First-principles data

When CuCr3TeS4 (Pna21) is calculated with hybrid DFT (HSE06), the computed electronic band gap is 0.44 eV.